Computed values

amorphous Si₃N₄ surface with F and NH densities of 4.3 and 4.3 nm⁻², respectively, surface Si atom (bonded to 4 N, and to O of the adsorbate; 1.5 Å below the adsorbate-free surface's top heavy atom) beside reacted acetic acid (split into C2H3O2 (on Si) and H (on N)), coverage 0.86 per nm² by HSE06 ΔSCF on r2SCAN+rVV10 geometries (remark: its lab check passed, but had no case like this; one small patch, and a learned potential made the glass; the surface is metastable, as it has a lower form; other products may be lower) -> core-level Si 2p3/2 binding energy (from the vacuum level of the adsorbate-free surface, calibrated to one measured line) 107.49 eV, core-level Si 2p3/2 binding-energy shift (relative to the substrate's own line) 0.40 eV
(100)-oriented Si₀.₅Ge₀.₅ with a bare surface (tilted dimers, p(2×2) superstructure), surface Si atom (bonded to Si and 2 Ge, and to In of the adsorbate; 0.4 Å below the adsorbate-free surface's top heavy atom) beside reacted InMe3 (split into CH3In (on Ge and Si), CH3 (on Ge) and CH3 (on Si)), coverage 0.82 per nm² by r2SCAN ΔSCF on r2SCAN+rVV10 geometries (remark: its lab check passed, but had no case like this; one random arrangement of the alloy; other products may be lower) -> core-level Si 2p3/2 binding energy (from the vacuum level of the adsorbate-free surface, calibrated to one measured line) 104.09 eV, core-level Si 2p3/2 binding-energy shift (relative to the substrate's own line) -0.12 eV, initial-state part of the Si 2p3/2 shift (relative to the substrate's own line) -0.03 eV, final-state (screening) part of the Si 2p3/2 shift (relative to the substrate's own line) -0.09 eV